First-principles data

transition-state theory on rev-vdW-DF2//r2SCAN+rVV10 (no better than guessing on published processes) gives the initial uptake of TaCl5 after the inhibitor aniline (100 Pa; a full layer wherever it stays) on bare Cu(111) vs. a-SiO2 (4.1 OH/nm²) (at 10 Pa precursor) (remark: this method missed its lab check on sticking probabilities; first steps on ideal surfaces, not a film's selectivity; one patch of a glass that a learned potential made; the limits are for a further step that takes 1 s or no time; the slab has a lower form; this approach missed its lab check on selectivity) a lower limit of log10 of the uptake rate on Cu(111) over that on SiO2 (250 °C) of -4.6, a lower limit of log10 of the uptake rate on Cu(111) over that on SiO2 (400 °C) of -6.9, a lower limit of log10 of the uptake rate on Cu(111) over that on SiO2 (550 °C) of -8.2, a upper limit of log10 of the uptake rate on Cu(111) over that on SiO2 (250 °C) of 0.4, a upper limit of log10 of the uptake rate on Cu(111) over that on SiO2 (400 °C) of 0.7 and a upper limit of log10 of the uptake rate on Cu(111) over that on SiO2 (550 °C) of 0.7.
RPBE ΔSCF on r2SCAN+rVV10 geometries predicts that an F atom (bonded to N; one of 3 alike) of intact adsorbed NF3 on bare Pnma-NiSi(010) (shortest cell edge along b) (θ = 0.89 nm⁻²) (remark: not checked against measurements; the thin slab distorts; the surface is metastable, as it has a lower form; at best metastable, as a reacted form is lower) has a core-level F 1s binding-energy shift (relative to F bonded to N in gaseous NF3, after adding the adsorbate-free surface's work function) of -3.70 eV.
r²SCAN gives titanium on an indium site at an I1-type (0001) stacking fault in indium(III) nitride in P63mc (defect charge of +1) a Bader charge of Ti (on the site nearest the fault plane) of 2.05 e, a distance from Ti to its nearest atom (on the site nearest the fault plane) of 1.96 Å, a Bader charge of Ti (far from the fault) of 2.05 e and a distance from Ti to its nearest atom (far from the fault) of 1.949 Å.
B2GP-PLYP-D3(BJ)//ωB97X-D3(BJ) predicts that the gas-phase electron-impact dissociative ionization e + CrO2(NH2)2 → CrO(NH2)2⁺ + O + 2e (remark: not checked against measurements; the double hybrid and the other functionals disagree; a structure keeps a stray imaginary mode; spin-contaminated) has a thermochemical threshold energy at 0 K of 14.74 eV.
transition-state theory on optB88-vdW//r2SCAN+rVV10 gives the reaction [C2H3O2]* + HfCp2Me2 → Me* + [C2H3O2]Hf(C5H5)2Me* (HfCp2Me2 = bis(cyclopentadienyl)dimethylhafnium) at a full inhibitor layer of acetic acid (bound by AcOH → C2H3O2* + ½ H2; 7.4 per nm²) on bare tungsten(110) (1.48 nm² supercell, gas pressure 10 Pa) (remark: not checked against measurements; from a constrained structure, not a true saddle; with estimated vibrations) a Arrhenius activation energy of the reaction from the adsorbed state (250 °C) of 7.16 eV, a log10 of the rate constant of the reaction from the adsorbed state in s⁻¹ (250 °C) of -58.9 and a log10 of the reaction probability per collision (250 °C) of -71.7.
harmonic transition-state theory on r2SCAN+rVV10//rev-vdW-DF2 gives the surface reaction Ti(cyclo[CCHCHCHCH])(ads) → Ti(ads) + cyclo[CCHCHCHCH](ads) on Al3Ti(110) (Al termination) (remark: the same calculation in rev-vdW-DF2 missed its lab check on barriers) a log10 of the forward rate constant in s⁻¹ (200 °C) of -8.7, a log10 of the forward rate constant in s⁻¹ (300 °C) of -4.8, a log10 of the forward rate constant in s⁻¹ (400 °C) of -2.1 and a log10 of the backward rate constant in s⁻¹ (300 °C, per site at unit coverages) of 11.4.
one-shot HSE06 on r2SCAN+rVV10 orbitals and geometries predicts that a free-standing (112) slab of tetragonal (P42/nmc) ZrO2 with 8 cation layers (indexing cell 3.6 Å × 3.6 Å × 5.2 Å, H2O uptake of 1 per 37 Å² per side) (remark: not checked against measurements; it may have no barrier to the lower form; sensitive to the arrangement of H; only metastable) has a change in ionisation energy from the bare film (from the bulk band edge, mean of both faces) of 1.41 eV.
HSE06 on r2SCAN geometries predicts that the vacancy-type Frank partial dislocation in boron phosphide in F-43m (Burgers vector 1/3⟨111⟩, line along ⟨110⟩, fault plane (111), core structure: 5/7 ring, with every atom fourfold, dipole array with cores 13 Å apart) (remark: the same calculation in r2SCAN missed its lab check; the cell has little or no gap, so it may not be converged; an electronic state is unsure; the structures' cores lie at unlike spacings) has a core energy above that of the lowest structure in r2SCAN (mean of the B and P cores) of 0.377 eV/Å.
HSE gives arsenic replacing gallium in α-gallium(III) nitride (spin-polarized, total moment 1 μB at charge state +1 and 0 μB at charge state 0) (remark: one charge is never the lowest (negative U); such energies were too low in their lab check) a vertical photoionization energy (electron release from charge 0) of 2.11 eV and a vertical emission energy if radiative (hole capture at charge 0) of 1.10 eV.
RPBE//rev-vdW-DF2 predicts that the elementary step CH3N* + * → CH2N* + H* on tetragonal WSi2(112) with Si termination (remark: not checked against measurements) has a reaction energy (each species adsorbed separately) of 0.00 eV.
optB88-vdW//rev-vdW-DF2 predicts that the reaction cyclo[C(CH2CH3)CH2CH2CHCH]* → EtCpH* + H* on Ru/Si-terminated CsCl-type RuSi(110) (EtCpH: 1-ethylcyclopentadiene) (remark: the same calculation in rev-vdW-DF2 missed its lab check) has an activation barrier from the adsorbed reactant of 0.86 eV.
r2SCAN-D4//ωB97X-D3(BJ) gives the gas-phase dissociative ionization e⁻ + Ga(MeCp)Me → GaMe⁺ + MeCp + 2 e⁻ (remark: not checked against measurements) a thermochemical threshold energy at 0 K of 8.99 eV.
PBE0-D3(BJ)/SMD//B3LYP-D4 gives the cleavage of the Si–O bond in Si(OH)F2-OH by aqueous H3PO4 (explicit solvation by 3 further H2O, 1 mol dm⁻³ etchant, by an associative mechanism) (remark: this method missed its lab check; in ωB97M-V/SMD it lies below a neighboring minimum, so is no barrier from that side) a Gibbs energy of the second transition state relative to the separated reactants (H transfer, 25 °C) of 17.4 kJ/mol.
transition-state theory on rev-vdW-DF2//r2SCAN+rVV10 gives the reaction HfI4 → HfI3* + I* on bare cubic TaN(100), distorted (1.54 nm² supercell, gas pressure 10 Pa) (remark: this method missed its lab check on sticking probabilities; its electronic state is in doubt; the ideal slab's distortion is peculiar to this cell) a Arrhenius activation energy of the reaction from the adsorbed state (250 °C) of 0.70 eV and a log10 of the rate constant of the reaction from the adsorbed state in s⁻¹ (250 °C) of 6.2.
r2SCAN + T-matrix and Boltzmann transport predicts that an interstitial magnesium atom in zinc-blende aluminum arsenide in F-43m (charge state +2, free-carrier scattering neglected, defect concentration 1 × 10²⁰ cm⁻³) (remark: this method missed its lab check on dopants that give free carriers; the defect's scattering is probably a little low) has a reduction of the lattice thermal conductivity at 300 K of 48 % and an added thermal resistivity at 300 K of 9.2 m K/kW.
r²SCAN predicts that Al in Fm-3m (under a constant hydrostatic pressure of 8 GPa, in tension along [100], other stresses relaxed, stress and strain counted from the hydrostatic state) (remark: past the first instability in r2SCAN) has a volume change (at 17.5% tensile strain) of 9.2 %, a volume change (at 20% tensile strain) of 10.9 %, a volume change (at 22.5% tensile strain) of 12.7 %, a volume change (at 25% tensile strain) of 14.5 %, a volume change (at 27.5% tensile strain) of 16.2 % and a volume change (at 30% tensile strain) of 18.0 %.
RPBE predicts that atomic N adsorbed on clean Ti(0001) (θ = 0.84 nm⁻²) (remark: the slab's magnetism is unchecked) has a shortest bond from adsorbate N to surface Ti of 1.91 Å.
r²SCAN predicts that chromium on a silver site at a coherent twin boundary (CTB) on (111) in elemental silver in Fm-3m has a Bader charge of Cr (on the site nearest the fault plane) of 0.74 e, a distance from Cr to its nearest atom (on the site nearest the fault plane) of 2.895 Å, a Bader charge of Cr (far from the fault) of 0.74 e, a distance from Cr to its nearest atom (far from the fault) of 2.896 Å and a relaxation volume (far from the fault) of -0.6 Å³.
r²SCAN predicts that a freestanding 0.59 nm thick membrane with (101) surface orientation, made of molybdenum disilicide in I4/mmm (6 atomic layers thick, terminated on each side by Si 0.99 Å above the next Mo plane before relaxation, ordered top-side H adsorption at 7.4×10¹⁴ atoms/cm²) has a relaxed interlayer spacing (layers 1 and 2 from the top) of 0.770 Å, a relaxed interlayer spacing (layers 2 and 3 from the top) of 1.013 Å and a relaxed interlayer spacing (layers 3 and 4 from the top) of 0.977 Å.
r2SCAN+rVV10 predicts that rocksalt-structured ZnO with 25% of its cation sites taken by Li and 25% by Sc (fully relaxed, single Zn24Li12Sc12O48 SQS) has an effective coordination number of O of 5.8 and a mean bond length of O of 2.130 Å.
optB88-vdW//rev-vdW-DF2 gives the reaction 17 CuAl2(s) + Cu(acac)2(g) → 4/3 Al2O3(s) + 10/3 Al4C3(s) + 18 CuAl(s) + 7 H2(g) (acac: acetylacetonate) (remark: this method missed its lab check, putting depositions too far uphill) an electronic reaction energy of -19.95 eV, a reaction free energy with each gas at 1 bar (200 °C) of -23.18 eV, a reaction free energy with each gas at 1 bar (300 °C) of -23.49 eV and a reaction free energy with each gas at 1 bar (400 °C) of -23.81 eV.
PBEsol ΔSCF on HSE06 geometries predicts that an O atom (bonded to 2 Si at 1.63 to 1.64 Å with an angle of 155°; 2.6 Å from the defect's centre; 5.4 Å into the amorphous SiO2 from the interface at the Si face (0001) of 4H-SiC) at an O vacancy (charge 0; 4.6 Å into the amorphous SiO2 from the interface at the Si face (0001) of 4H-SiC) in a stack of nitrided 4H-SiC/SiO2 stack with (0001) and (000-1) interfaces (remark: atoms' shifts narrowly missed their lab check; one small model of the interface) has a core-level O 1s binding-energy shift (relative to the mean line inside the amorphous SiO2 without the defect) of -0.28 eV, an initial-state part of the O 1s shift (relative to the mean line inside the amorphous SiO2 without the defect) of -0.01 eV and a final-state (screening) part of the O 1s shift (relative to the mean line inside the amorphous SiO2 without the defect) of -0.27 eV.
r²SCAN predicts that C at the Σ9 (221)[1-10] symmetric tilt grain boundary in fcc Ir (most stable interstitial site, one solute atom per 0.89 nm²) (remark: this method missed its lab check) has a segregation energy from an interstitial site in bulk Ir (negative if bound) of -1.74 eV.
harmonic transition-state theory on rev-vdW-DF2 predicts that the reaction AlHF* → AlH* + F* on Al/Rh-terminated RhAl(110) (remark: this method missed its lab check on barriers; a bond is so stretched that an adsorbate may be little more than its pieces) has a log10 of the forward rate constant in s⁻¹ (200 °C) of -2.5, a log10 of the forward rate constant in s⁻¹ (300 °C) of 0.1 and a log10 of the forward rate constant in s⁻¹ (400 °C) of 2.0.
HSE06 ΔSCF on r2SCAN+rVV10 geometries predicts that an Al atom (in C4H10AlO4; bonded to O and C, and to 2 O of the surface) of the adsorbed product of the step O-AlMe(OiPr)* + O3 → O-AlMe(OCMe2-OOOH)* (earlier: AlMe2(OiPr) monomer binds at O-H and loses Me as CH4) on α-cristobalite SiO2 (101) with silanol number α_OH = 4.9 nm⁻² (single silanols) (θ = 0.61 nm⁻²) (remark: its lab check passed, but had no case like this; its calibration, in a metal, may not carry over; the product may have lower forms) has a core-level Al 2p3/2 binding energy (from the vacuum level of the adsorbate-free surface, calibrated to one measured line) of 79.53 eV.
GGA-PBEsol gives S substituting for Ni at the coincidence interface of Si-terminated NiSi2(111) with Ti-terminated TiN(111) (1 solute per 0.88 nm², 7:12 surface unit cell match, twist angle 10.9°, TiN strain -2.8% and -2.8%) (remark: the same calculation in r2SCAN missed its lab check; an idealized interface, with no sites tried inside the TiN; the conductor would break within itself first) a Rice-Wang change in the work of separation per solute atom (negative if embrittling) (solute on the NiSi2 fracture surface) of -0.75 eV.
PBE0-D3(BJ) on r2SCAN+rVV10 geometries gives the reaction Si-N + NH3 → Si-NH2 + H-N of one molecule with one Si-N bond in a-Si4O5N2 (one representative bond, length 1.71 Å, reacting Si center with 1 O and 3 N neighbors, departing N with 3 Si at 113° and 119° relative to the bond) (remark: a learned potential made the glass) a calculated gap of the cell at Γ (before the molecule comes) of 6.73 eV and a calculated gap of the cell at Γ (with the molecule beside it, before it reacts) of 6.51 eV.
r2SCAN on HSE06 geometries gives an interstitial scandium atom in diamond cubic silicon (charge +1, spin 1, about C3v symmetry, nucleus: Si with 4 Si at 2.35 to 2.48 Å and 1 Sc at 2.77 Å, 2.77 Å from the atom with the most spin, mean of 3 alike) (remark: the ground state is unsure) a net spin on the atom (in its Voronoi cell) of 0.071 electrons.
r2SCAN+rVV10 predicts that BCl3 on free-standing graphene (non-dissociative adsorption, θ = 0.77 nm⁻²) (remark: not checked against measurements) has an adsorption energy (negative if bound) of -0.38 eV.
r2SCAN+rVV10 predicts that a bilayer of WSSe (S-W-Se from the bottom) on WSSe (Se-W-S from the bottom) midway between AbA BcB and AbA CaC stacking (stacking written from the bottom layer up, anion sites capitalized, field-effect doping with two symmetric gates, 300 K electronic temperature, no relaxation upon doping) (remark: not checked against measurements) has an electronic free energy relative to AbA BcB stacking with 3×10¹³ holes per cm² of 16.17 meV per unit cell, an electronic free energy relative to AbA BcB stacking with 1×10¹³ holes per cm² of 15.63 meV per unit cell, an electronic free energy relative to AbA BcB stacking with 0.3×10¹³ holes per cm² of 15.37 meV per unit cell, an electronic free energy relative to AbA BcB stacking with no carriers of 15.25 meV per unit cell, an electronic free energy relative to AbA BcB stacking with 0.3×10¹³ electrons per cm² of 15.27 meV per unit cell and an electronic free energy relative to AbA BcB stacking with 1×10¹³ electrons per cm² of 15.29 meV per unit cell.
r2SCAN+rVV10 predicts that a freestanding (100)-oriented brookite (Pbca) TiO2 film 6 cation layers thick (bare slab, Miller indices for a 9.2 × 5.4 × 5.1 Å cell) (remark: not checked against measurements) has a mean bond length of O bound to 2 cations (at the surface) of 1.83 Å, a mean Bader charge of O bound to 2 cations (at the surface) of -1.06 e, a mean bond length of O bound to 3 cations (at the surface) of 1.95 Å and a mean Bader charge of O bound to 3 cations (at the surface) of -1.17 e.
transition-state theory on rev-vdW-DF2//r2SCAN+rVV10 gives RuO4 adsorbed on a full inhibitor layer of aniline (bound by aniline → C6H6N* + ½ H2; 1.9 per nm²) on bare ruthenium(0001) (1.57 nm² supercell, gas pressure 10 Pa) (remark: not checked against measurements; with estimated vibrations) a log10 of the equilibrium fractional coverage by the intact molecule, ignoring reactions (250 °C) of 0.0.